Simulation summary

At the N12 level, thallium niobium fluoride (TlNbF<sub>8</sub>) in Amm2 (remark: doubtful: it includes the strain energy of another functional's geometry) shows an E<sub>f</sub> of -2.58 eV per atom. According to DD-r2SCANH, C<sub>6</sub>H<sub>7</sub>N<sub>3</sub>OS in P2<sub>1</sub>/c (at a pressure of 1 GPa) has a calculated VBM–CBM gap of 4.50 eV. According to DFT (LDA), the Ti-Ag-Au compound Ti<sub>6</sub>AgAu in Pm-3 (remark: doubtful: it includes the strain energy of another functional's geometry) has an E<sub>f</sub> of -0.23 eV per atom. At the DFT-PBEsol level, Heusler PrAg2In (remark: not the ground state) shows a second-order elastic constant C<sub>12</sub> of 66.98 GPa, a second-order elastic constant C<sub>44</sub> of 31.61 GPa, a maximum spin magnetic moment on a single atom of 1.969 Bohr magnetons, a ν<sub>VRH</sub> of 0.360, a polycrystalline longitudinal elastic wave velocity v<sub>l</sub> of 3.471 km s⁻¹ and a S-wave velocity of the polycrystalline material of 1.623 km s⁻¹.